First-principles data

Compound & System & Theory & Remark & Al 2p3/2 core-electron binding energy (CEBE) from the adsorbate-free substrate's vacuum level on a scale anchored to one measured line [eV] \\
\hline
clean (0001)-oriented α-Al$_2$O$_3$ surface & surface Al atom (bonded to 3 O, and to As of the adsorbate; 0.2 Å above the adsorbate-free surface's top heavy atom) beside intact adsorbed AsH3, coverage 0.73 × 10¹⁴ cm⁻² & PBEsol ΔSCF on r2SCAN+rVV10 geometries & its lab check passed, but had no case like this; its calibration, in a metal, may not carry over & 78.40 \\